{"formula": "amorphous Si3N4 with 4.3 NH2 and 4.3 NH per nm²", "case": "reaction N-H* + Ru(EtCp)2 → N-Ru(EtCp)* + EtCpH (Ru(EtCp)2 = bis(ethylcyclopentadienyl)ruthenium) at a full inhibitor layer of acetic acid (bound by AcOH + NH2* → C2H3O2* + NH3; 4.3 per nm²), 1.16 nm² cell", "xc": "rev-vdW-DF2//r2SCAN+rVV10", "remark": "not checked against measurements; a spectator ligand has slipped on or left its metal; its edge-sharing tetrahedra may be unusually reactive; one patch of a glass that a learned potential made; the slab has a lower form", "apparent activation energy relative to the separated reactants [eV]": 2.29, "activation barrier from the adsorbed state [eV]": 2.97, "shift of the transition-state energy by the inhibitor, inhibited less uninhibited surface, each at its best site [eV]": 0.67}